{"compound": "Fe3Ni5", "space_group": "Pmm2", "system": "+1% biaxial strain in the (001) plane", "method": "MEAM (force field)", "volume [Å^3/atom]": 11}